DFT results

PET-MAD-S 1.6 (machine-learned potential) gives Ga2Al2PSb3 (#156) a min. optical phonon freq. at Γ (imag. as negative) of 44.10 cm^-1, a Tr(κL)/3 at 300 K of 21.72 W/m·K, a κL (⊥ c, 300 K) of 25.22 W/m·K, a lattice thermal conductivity in the c direction at 300 K of 14.71 W/m·K and an average lattice thermal conductivity of the isotopically pure crystal at 300 K of 22.07 W/m·K. rev-vdW-DF2 predicts that AtF3 (#63) has an atomic volume of 18.1 Å³ per atom. GGA-PBEsol predicts that Ir5Cd (#123) (in the unit cell of Pt5Cd) (remark: without LO-TO splitting) has a maximum zone-center phonon frequency (no LO-TO splitting) of 188 cm^-1. r²SCAN gives MgPd2Ga (P63/mmc) a density of 7.705 g cm⁻³, a ⟨dNN⟩ of 2.615 Å, an a-axis length of 4.267 Å, a lattice parameter c of 8.389 Å and a mean Mg-site bond distance (CN = 8) of 2.825 Å. GGA-PBEsol gives Ag2AlGaO4 (#187) ((2+2) SL) a compression modulus of 163 GPa. HSE predicts that In2Al2N3As (#25) (remark: without LO-TO splitting) has a maximum zone-center phonon frequency (no LO-TO splitting) of 617 cm^-1. GFN1-xTB (tight binding) predicts that InAl2BP4 (#38) has an atomic volume of 20.2 Å³ per atom. HSE gives MgHg4Se5 (#82) a calculated Eg (direct) of 0.553 eV and a hole conductivity effective mass (directional harmonic mean) of 0.137 m0. MACE-MPA-0 (machine-learned potential) gives Y3PdZn2 (P4/mmm) a Hill-averaged shear modulus GH of 31.90 GPa, a Hill Young's modulus EH of 82.01 GPa, a C11 of 102.3 GPa, a C12 of 48.84 GPa, a C13 of 46.30 GPa and a C33 of 88.16 GPa. SevenNet-0 (machine-learned potential) gives AuCrO2 (R-3m) (remark: not the ground state) a min. optical phonon freq. at Γ (imag. as negative) of 93.48 cm^-1. HSE gives A15 V3Ir a density of states within about 0.4 eV of the Fermi energy of 0.406 states/eV per atom and an ω_max(Γ) of the simulation cell of 332.5 cm^-1. HSEsol predicts that Zr2S (#194) (+1.5% [0001] uniaxial strain, lateral dimensions fixed) has a calculated bandgap of 0.00 eV.